First-principles data

Y3Sc2Sb3 (P63/mcm) by DFT-r2SCAN → ratio of the density of states at the Fermi level to its mean on the emptier side 1.15, mean density of states on the emptier side 0.51 per eV per atom